Computed values

Within MACE-MPA-0 (machine-learned potential), HfSc2Ru3 [No. 123] is found to have a formation energy per atom of -0.66 eV per atom.
Within DFT-HSE06, EuAgSeF [No. 129] is found to have a formation energy per atom of -2.15 eV per atom.
Within DFT (LDA), KBiHf2O6 [No. 99] (remark: doubtful: it includes the strain energy of another functional's geometry) is found to have a formation energy per atom of -2.95 eV per atom.
CuGa5Te8 [No. 111] was studied in PBEsol+D3(BJ) (remark: doubtful: it includes the strain energy of another functional's geometry), where its formation energy per atom equals -0.19 eV per atom.
Sc2Nb2SnGe [Imma] was studied in TM, where its formation energy per atom equals -0.60 eV per atom.
Within DFT-PBEsol, tetragonal double perovskite Sr2GaSbO6 is found to have a formation energy per atom of -2.31 eV per atom.
Within revTPSS, PbAg2Se2 [P-3m1] is found to have a formation energy per atom of -0.19 eV per atom.
Pb3Cd2SeTe4 [No. 166] was studied in MACE-MPA-0 (machine-learned potential), where its formation energy per atom equals -0.41 eV per atom.
BeMg2CdTe4 [No. 8] was studied in DFT-PBEsol, where its formation energy per atom equals -0.55 eV per atom.
NaLiZnTe2 [No. 156] was studied in optB86b-vdW, where its formation energy per atom equals -0.77 eV per atom.
SrGa3 [No. 166] was studied in r2SCAN+D4 (remark: doubtful: it includes the strain energy of another functional's geometry), where its formation energy per atom equals -0.37 eV per atom.
Within rVV10, Bi3SbTe4S2 [Pm] is found to have a formation energy per atom of -0.31 eV per atom.
Within r2SCAN-L, TaNbCN [No. 25] is found to have a formation energy per atom of -0.80 eV per atom.
Ba2SiTe4 [No. 11] was studied in DFT-r2SCAN, where its formation energy per atom equals -1.29 eV per atom.
Within LAK, HfNbMo3 [No. 160] is found to have a formation energy per atom of -0.09 eV per atom.
Within DFT-PBEsol, Ca3GeF2 [Cmcm] is found to have a formation energy per atom of -2.23 eV per atom.